DFT results

## LuScF6 (space group Fm-3m, no. 225)
DFT-r2SCAN results
crystallographic density Dx: 3.89 g/cm3
energy above the convex hull of competing phases: 38 meV per atom
E_coh per atom: 5.99 eV atom⁻¹

## La6Mg2As7 (space group R-3, no. 148)
DFT-r2SCAN results
crystallographic density Dx: 5.48 g/cm3
energy above the convex hull of competing phases: 81 meV per atom
E_coh per atom: 4.66 eV atom⁻¹
density of states at the Fermi energy: 0.17 per eV per atom

## Co3Ni3Pt2 (space group R-3m, no. 166)
DFT-r2SCAN results
crystallographic density Dx: 12.89 g/cm3
energy above the convex hull of competing phases: 22 meV per atom
E_coh per atom: 5.02 eV atom⁻¹
density of states at the Fermi energy: 0.84 per eV per atom

## ZnAlPSe (space group Pmn21, no. 31)
DFT-r2SCAN results
crystallographic density Dx: 3.73 g/cm3
E_coh per atom: 3.47 eV atom⁻¹

## Cs2PtH6 (space group Fm-3m, no. 225)
DFT-r2SCAN results
crystallographic density Dx: 4.29 g/cm3
energy above the convex hull of competing phases: -97 meV per atom
E_coh per atom: 2.82 eV atom⁻¹

## Y3Mg3BeSi2 (space group P-62m, no. 189)
DFT-r2SCAN results
crystallographic density Dx: 3.54 g/cm3
E_coh per atom: 3.87 eV atom⁻¹
density of states at the Fermi energy: 0.40 per eV per atom

## Rb2Gd2Ti3O10 (space group I4/mmm)
DFT-PBE results
crystallographic density Dx: 5.63 g/cm3
energy above the convex hull of competing phases: 89 meV per atom
E_coh per atom: 6.21 eV atom⁻¹

## LiAlZr2S6 (space group P-31m, no. 162)
r2SCAN+rVV10 results
crystallographic density Dx: 3.26 g/cm3
energy above the convex hull of competing phases: 60 meV per atom
E_coh per atom: 5.18 eV atom⁻¹

## Sr2FeO3F (space group P4/nmm, no. 129)
r2SCAN+U+rVV10 results
crystallographic density Dx: 5.10 g/cm3
energy above the convex hull of competing phases: 1 meV per atom

## CaLa2MnO6 (space group P21/c)
DFT-PBE results
crystallographic density Dx: 5.84 g/cm3
energy above the convex hull of competing phases: -2 meV per atom
E_coh per atom: 6.17 eV atom⁻¹

## InPaO4 (space group P2/c, no. 13)
r2SCAN+rVV10 results
crystallographic density Dx: 8.95 g/cm3
energy above the convex hull of competing phases: 0 meV per atom
E_coh per atom: 6.55 eV atom⁻¹

## Li2FeAuAs2 (space group P-4m2, no. 115)
DFT-r2SCAN results
crystallographic density Dx: 6.45 g/cm3
energy above the convex hull of competing phases: 125 meV per atom
E_coh per atom: 3.18 eV atom⁻¹

## CaPt (space group P63/mmc, no. 194)
DFT-r2SCAN results
crystallographic density Dx: 8.11 g/cm3
energy above the convex hull of competing phases: -11 meV per atom
E_coh per atom: 4.85 eV atom⁻¹
density of states at the Fermi energy: 0.31 per eV per atom

## Cs3Y2Sb3 (space group Pmmn, no. 59)
DFT-r2SCAN results
crystallographic density Dx: 4.34 g/cm3
energy above the convex hull of competing phases: 118 meV per atom
E_coh per atom: 3.10 eV atom⁻¹

## KCu4S3 (space group P4/mmm, no. 123)
DFT-r2SCAN results
crystallographic density Dx: 4.68 g/cm3
energy above the convex hull of competing phases: 3 meV per atom
E_coh per atom: 3.68 eV atom⁻¹
density of states at the Fermi energy: 0.42 per eV per atom
observed: density 4.565 g/cm³ (tetragonal, X-ray density)

## chalcopyrite BeCN2
DFT-PBE results
crystallographic density Dx: 3.29 g/cm3
E_coh per atom: 5.89 eV atom⁻¹